Calculated properties

ordered Li₃Sb₀.₅As₀.₅ (I4₁/amd, no. 141); r²SCAN; net spin moment: 0.00 Bohr magnetons per atom
CoGe (P6/mmm); GGA-PBE; mass per unit volume: 7.85 g/cm^3; E_coh: 4.59 eV per atom; Fermi-level density of states: 0.38 per eV per atom; vs experiment: CoGe (Ni3Sn4 type, C2/m): density = 8.24 g/cm³ (pycnometric)
Tl2CO3 (Cm); r²SCAN; V/N: 19.2 Å3/atom
CsAgF₄ (C2/m, no. 12); AFQMC on cohesion (with the RPA's size correction); atomisation energy per atom calculated with AFQMC: 2.89 eV per atom; correlation share of E_coh: 50 %
Sr₂OsO₅ (C2/c, no. 15); r²SCAN; calculated VBM–CBM gap: 0.51 eV
Li₂NiGe (I4/mmm, no. 139); r²SCAN; V/N: 12.7 Å3/atom
Tb₃Nb₂B₁₀ (P6/mmm, no. 191), no spin; GGA-PBE; V/N: 10.8 Å3/atom
Ag₂HfCl₆ (P-31c, no. 163); r2SCAN+rVV10; compression modulus: 37 GPa
NiMn₁₂Cl₂₆ (P-3, no. 147); r2SCAN+U; net spin moment: 1.49 Bohr magnetons per atom
K2Np4O13 (I4/mmm); r²SCAN; formation enthalpy: -2.81 eV per atom
Cu₅Pd₂O₈ (C2/m, no. 12); r²SCAN; V/N: 12.6 Å3/atom
roaldite (Fe₄N); r²SCAN; calculated VBM–CBM gap: 0.00 eV